Simulation summary

At the HSE level, the Sc-Zr pair (Sc_Hf–Zr_Hf) in monoclinic HfO₂ in P2₁/c (charge +1, spin 1, about C1 symmetry, nucleus: Zr with 7 O at 2.04 to 2.28 Å, part of the defect, 4.53 Å from the atom with the most spin) (remark: the isotropic part is numerically unsure by about 3 MHz; the isotropic part lacks core polarization) shows a smallest-magnitude principal value of the ⁹¹Zr hyperfine tensor of 0.81 MHz, a ⁹¹Zr hyperfine interaction tensor eigenvalue of second-largest magnitude of 1.00 MHz and an A(⁹¹Zr) principal value (largest in magnitude) of 1.12 MHz.
At the r2SCAN+rVV10 level, the reaction O-Si(NCO)3* + NH3 → O-Si(NCO)2(NH2)* + HNCO (co-reactant's ligand exchange; following O-H* + Si(NCO)4 → O-Si(NCO)3* + HNCO; the grafted Si is bonded to one O of the surface) on (101) surface of α-cristobalite SiO₂ with 4.9 Q³ silanols per nm² (1.63 nm² cell) (remark: other bonds change too; the reference surface relaxed to a lower form) shows a post-reaction bond distance R(Si-N) of the newly formed bond of 1.70 Å and a post-reaction bond distance R(H-O) of the newly formed bond of 0.98 Å.